Simulation summary

Ta2ON2 [Pbca]; r2SCAN; volume per atom: 11.7 Å³/atom
BaSnSb$_{2}$S$_{6}$ [C2/c]; r2SCAN; formation energy per atom: -0.81 eV/atom
Te$_{2}$S$_{3}$ [P1]; r²SCAN+rVV10; volume per atom: 29.7 Å³/atom
Bi$_{2}$CuInO$_{6}$ [P$\bar{1}$]; HSE06+D3; volume per atom: 12.7 Å³/atom
NaReSiO6 [P-1]; r2SCAN; volume per atom: 15.3 Å³/atom
YMnZr2N4 [R3m]; r2SCAN; theoretical energy gap: 0.00 eV
Bi2VO5 [Pbcn]; HSE06; magnetic moment per atom: 0.00 μB per atom
ZrTa$_{2}$O$_{7}$ [P2$_{1}$/c]; r2SCAN; formation energy per atom: -3.27 eV/atom
BaMnCrO6 [Pmc21]; r²SCAN+U; magnetic moment per atom: 0.00 μB per atom
ordered Ba$_{0.5}$Ca$_{0.5}$B$_{2}$C$_{2}$ [P4/mbm]; r2SCAN; volume per atom: 12.0 Å³/atom
SrCuCrF$_{6}$ [P2$_{1}$2$_{1}$2$_{1}$]; r²SCAN+U (remark: the magnetic order is undecided); highest magnetic moment on any atom: 2.42 μ_B; saturation magnetisation μ_0M_s: 0.29 T; E(lowest non-FM order) − E(FM): 0.0 meV per magnetic atom
K$_{2}$LiCrH$_{6}$ [P$\bar{3}$m1]; r2SCAN; theoretical energy gap: 3.37 eV
YInN$_{2}$ [Pmn2$_{1}$]; r2SCAN; ρ: 6.34 g/cm³; signed distance to the hull of all other phases (positive above): 31 meV/atom; cohesion energy: 5.02 eV/atom; DOS at the Fermi level: 0.01 per eV per atom
La$_{3}$Rh$_{2}$Pt [P6$_{3}$/mcm]; r2SCAN; magnetic moment per atom: 0.00 μB per atom
Re$_{2}$MnB [Cmcm], double counting: fixed, kelvin: 600; PBEsol+DMFT at 600 K with a fixed double counting, paramagnetic; theoretical paramagnetic-phase band gap from dynamical mean-field theory: 0.0 eV; m*/m$_{DFT}$ from DMFT: 1.50; linear specific-heat coefficient γ (DMFT, per f.u.): 10.0 mJ/(mol K²); maximum persistent local moment μ$_{loc}$ (one Cartesian component, paramagnetic DMFT): 0.70 μ_B; max. local √⟨m_z²⟩ (DMFT): 2.11 μ_B
La$_{4}$O$_{5}$ [P$\bar{3}$m1]; r²SCAN+rVV10; formation energy per atom: -3.45 eV/atom